formula  space group  system  theory  volume [Å³ per atom]
Sn4GeSi7  Cm, no. 8  -1% uniaxial strain along [010]  DFT-r2SCAN  25
InSc5N6  C2/m, no. 12  -1% biaxial strain in the (100) plane  PET-OMat-S (machine-learned potential)  12
B2 MoTa  -  +1% biaxial strain in the (111) plane  vdW-DF-cx  17
Ni3PdCo2Fe2  Pmm2, no. 25  +3% biaxial strain in the (001) plane  EAM (force field)  12